compound	symmetry	functional	result
Cu₃ZnMn₄O₁₂	Im-3, cubic	hybrid DFT (HSE06)	calculated minimum direct band gap 1.99 eV
C₇H₅KO₅S	P-1, triclinic	hybrid DFT (HSE06)	calculated minimum direct band gap 4.70 eV; calculated fundamental gap including spin–orbit effects 4.63 eV